[binary-encounter-Bethe (BEB) theory on G0W0 levels//ωB97X-D3(BJ)] gaseous InMe2(NMe2), name: (dimethylamido)dimethylindium (remark: not checked against measurements): electron energy at the peak of the ionisation cross section = 72 eV